DFT results

Q: What does DFT-PBE give for monoclinic cadmium metastannate [C2/m, monoclinic] (biaxial ε∥ = -3%, (001) plane)?
A: The electron effective mass is 0.16 m_e.